DFT results

Calculations on Cr-doped monoclinic Hf<sub>0.5</sub>Zr<sub>0.5</sub>O<sub>2</sub> (P21/c) with Cr on 18.8% of cation sites and charge-compensating vacancies on 4.69% of O sites (stress-free, one quasi-random Hf13Zr13Cr6O61 cell) with r2SCAN+rVV10 yield a mean bond length of Hf of 2.115 Å.